With PBEsol, we obtain for Sn3NbTa2Se6 (P-62m) (remark: doubtful) an energy of mixing from TaSnSe2 and NbSnSe2 in the P-6m2 structure of -0.581 meV/atom.